DFT results

[r2SCAN-D4/SMD//B3LYP-D4] aqueous-phase scission of the silicon–oxygen bond in Si(OH)₂F-OSi(OH)₃ (a molecular model for SiO₂) by the F⁻ ion, 6 further explicit waters, etchant at 1 mol/L, associative path (remark: this method missed its lab check; the change with temperature is unreliable): log10 of the Eyring rate per bond in s⁻¹ (80 °C, 1 mol/L of etchant) = 4.4
[HSE] wurtzite aluminum nitride [P6₃mc], C-Mg pair (C_N–Mg_Al), charge +1, spin 1/2, about C1 symmetry, nucleus: Al with 3 N at 1.86 to 1.88 Å and 1 C at 1.93 Å, 1.93 Å from the atom with the most spin (remark: this charge is never the stable one): quadrupole coupling eQVzz/h of ²⁷Al = 5.61 MHz, field-gradient asymmetry η = 0.25, net spin on the atom (in its Voronoi cell) = 0.006 electrons, net s spin on the atom (in its PAW sphere) = -0.003 electrons, net p spin on the atom (in its PAW sphere) = -0.004 electrons, net d spin on the atom (in its PAW sphere) = 0.004 electrons
[r2SCAN+rVV10] Ge(110) surface with each topmost Ge atom bonded to one H atom, etch step (*Ge)(*GeH)2Ge• + FNO(g) → (*Ge)(*GeH)2GeF + NO(g) (the dangling bond taking F from FNO), 1.36 nm² cell: zero-point correction to the reaction energy (from the separated reactants to the separated products) = -0.02 eV
[LC-ωPBE-D3(BJ)/SMD//B3LYP-D4] Si–N bond-breaking step in the wet etching of SiCN (modeled by the Si(CH₃)₂(NH₂)-NHSiH₃ cluster) by aqueous HO₂⁻ with retention of the etchant's O–O bond, 3 further explicit waters, etchant at 1 mol/L, associative path (remark: this method missed its lab check; the change with temperature is unreliable; ωB97M-V's Si-N barriers are far below those from measured etch rates): log10 of the Eyring rate per bond in s⁻¹ (80 °C, 1 mol/L of etchant) = -0.8
[PBEsol + Kubo-Greenwood] amorphous Ni2Si, melt-quenched, begun with parallel moments, atoms at rest, two spin channels in parallel (remark: this method missed its lab check on glasses; a learned potential made the glass): residual resistivity = 123 μΩ cm
[r²SCAN] amorphous Ga-Zn oxide (Ga:Zn = 1:5), O atom (bonded to 4 Zn; 2.98 Å from the defect) at interstitial H (charge -1; as H on metal; nearest metals Zn at 1.6 Å, Zn at 1.7 Å, Zn at 3.1 Å, Zn at 3.5 Å and Ga at 3.5 Å) (remark: such values missed their lab check; a learned potential made the glass; usually not the lowest form at this charge; includes a lasting rearrangement of the glass): quadrupole coupling C_Q of ¹⁷O = -2.10 MHz, field-gradient asymmetry η = 0.19
[TASK] near-interface V_O, amorphous Al₂O₃ on 1L WSe₂, 2.1 Å into the amorphous Al2O3 from interface 2, at a site bonded to 3 Al (remark: one site in one model; one charge is only metastable; the same calculation in HSE06 missed its lab check): transition level above valence band of monolayer WSe2 (+1/0) = -0.54 eV
[HSE] anatase titanium dioxide [I4₁/amd], N substitutional on O (N_O), net spin 2 μB at charge +3 and 1 μB at charge +2, in a metastable form at charge +3 (remark: one charge is never the lowest (negative U); such energies were too low in their lab check): vertical emission energy if radiative (electron capture at charge +3) = 0.73 eV
[rev-vdW-DF2] (-111) facet of monoclinic HfO₂ hydroxylated to 2.3 terminal and 2.3 bridging OH sites per nm², band of the symmetric Hf-O stretch of OH bonded to two Hf (mixed with the bend of OH bonded to two Hf; Hf-O stretch of OH bonded to two Hf; 2 modes per cell) at the reacting site before the step O-H* + O-HfCl3* → (O)2HfCl2* + HCl (earlier: HfCl4 binds at O-H and loses Cl as HCl), 1.3 nm² cell (remark: such values missed their lab check in r2SCAN+rVV10; less sure, as it couples to atoms that were held): harmonic wavenumber (intensity-weighted mean) = 478 cm-1
[harmonic transition-state theory on RPBE//rev-vdW-DF2] reaction Ta(NH2)Cp(CO)2* → TaCp(NH)(CO)2* + H* on N-terminated ε-TaN(10-11): log10 of the forward rate constant in s⁻¹ (200 °C) = 7.8, log10 of the forward rate constant in s⁻¹ (300 °C) = 8.6, log10 of the forward rate constant in s⁻¹ (400 °C) = 9.2, log10 of the backward rate constant in s⁻¹ (300 °C, per site at unit coverages) = -0.2
[rev-vdW-DF2] AlH2(dmap) adsorbed on Al-terminated Ni2Al3(10-11), dmap: 1-dimethylamino-2-propoxide (remark: this method missed its lab check): adsorption energy (negative if bound) = -2.55 eV, formation energy (against Al(s), CH4(g), H2O(g), NH3(g) and H2(g)) = 1.18 eV
[r2SCAN+rVV10] amorphous Si₃N₄ surface terminated with 4.3 NH₂ and 4.3 NH per nm², etch step (*N)2SiF2 + HCl(g) → (*N)SiClF2 + *NH (HCl breaking the Si-N back bond; once the site has reacted with 1 HF), at the Si that starts bonded to F at 1.59, F at 1.60, N at 1.71 and N at 1.73 Å, whose 1.71 Å bond breaks, 1.16 nm² cell (remark: this method missed its lab check on barriers; a higher saddle may lie on the way; its edge-sharing tetrahedra may be unusually reactive; one patch of a glass that a learned potential made; one site of one small amorphous model; the saddle covers only a later part of the step; the saddle covers only part of the step; the saddle may be that of another motion; the surface is metastable, as it has a lower form): reverse barrier = 0.90 eV
[r2SCAN ΔSCF] amorphous In-Ga-Zn oxide (In:Ga:Zn = 2:1:2), Ga atom (neighbours O at 1.82, 1.83 and 1.86 Å; H at 1.63 Å; nearest metal Zn at 2.96 Å; 1.63 Å from the defect) at an O vacancy holding two H (charge 0; as two H on metals; the missing O was bonded to 1 In, 1 Ga and 1 Zn; nearest metals Ga at 1.7 Å, Zn at 2.1 Å, In at 2.2 Å, Zn at 3.4 Å and Ga at 3.5 Å) (remark: not checked against measurements; a learned potential made the glass): core-level Ga 2p binding-energy shift (relative to its element's mean in the defect-free film) = 0.42 eV
[r²SCAN] non-crystalline In–Ga–Zn oxide with [In]:[Ga]:[Zn] = 1:3:6, Zn atom (neighbours O at 1.98, 2.03, 2.13 and 2.39 Å; H at 1.69 Å; nearest metal Zn at 2.84 Å; 1.69 Å from the defect) at interstitial H (charge -1; as H on metal; nearest metals Zn at 1.7 Å, Zn at 1.9 Å, Zn at 2.0 Å, Zn at 3.1 Å and Zn at 3.4 Å) (remark: such values missed their lab check; a learned potential made the glass; usually not the lowest form at this charge; includes a lasting rearrangement of the glass): quadrupole coupling C_Q of ⁶⁷Zn = -19.0 MHz, field-gradient asymmetry η = 0.40
[HSE] alpha-quartz silica [P3₂21], P-Zr pair (P_Si–Zr_Si), charge 0, spin 1/2, about C1 symmetry, nucleus: O with 1 P at 1.58 Å and 1 Zr at 1.99 Å, 1.58 Å from the atom with the most spin (remark: this charge is never the stable one): isotropic ¹⁷O hyperfine coupling a = -10.2 MHz, axial ¹⁷O hyperfine coupling b (A∥ = a + 2b) = -3.40 MHz, quadrupole coupling eQVzz/h of ¹⁷O = -5.34 MHz, field-gradient asymmetry η = 0.32, net spin on the atom (in its Voronoi cell) = 0.019 electrons, net s spin on the atom (in its PAW sphere) = 0.001 electrons
[r²SCAN] ordered Hf₀.₅Zr₀.₅O₂ [Pc], F-H pair (F_O–Hᵢ), on the O site with 1 Hf + 2 Zr neighbours at a mean 2.11 Å, net spin 1 μB at charge -1 and 0 μB at charge -2 (remark: one charge is never the lowest (negative U); one vibration describes it poorly; such barriers missed their lab check, and real ones can be far lower): classical capture barrier from the configuration-coordinate curves (electron capture at charge -1) = 0.63 eV